Computed values

compound & symmetry & method & remark & magnetic moment per atom [μ_B/atom] \\
\hline
BiZnO2Cl & P21/m & r2SCAN+D4 & - & 0.00 \\
HfZrAl4 & P63mc & DFT-r2SCAN & - & 0.00 \\
BaNdAgS3 & Cmcm & r2SCAN+rVV10 & 4f moments left out & 0.00 \\
Pr2SnO2S3 & Pnma & DFT-HSE06 & 4f moments left out & 0.00 \\
LaNi2Si2 & P4/nmm & r2SCAN+rVV10 & - & 0.00 \\
Cu2SnF6 & C2/m & DFT-r2SCAN & - & 0.00 \\
orthorhombic beryllium silicon nitride & Pna2_1 & DFT-HSE06 & - & 0.00 \\
CaTiBr6 & R3 & rev-vdW-DF2 & - & 0.00 \\
TiP4 & C2/c & DFT-r2SCAN & - & 0.00 \\
Pt2NiAl & P4/mmm & DFT-r2SCAN & - & 0.21 \\
Sr2Pd6Tl & C2/m & DFT-r2SCAN & - & 0.00 \\
Na2ScO2F & P-3m1 & BEEF-vdW & - & 0.00 \\
cubic cesium strontium chloride & Pm-3m & r2SCAN+rVV10 & - & 0.00 \\
AuIn2 & Fm-3m & r2SCAN+rVV10 & - & 0.00 \\
Mn3Fe6Ga3Ge2 & P-6m2 & DFT-r2SCAN & - & 1.73 \\
CsBaInTe3 & Cmcm & r2SCAN+rVV10 & - & 0.00 \\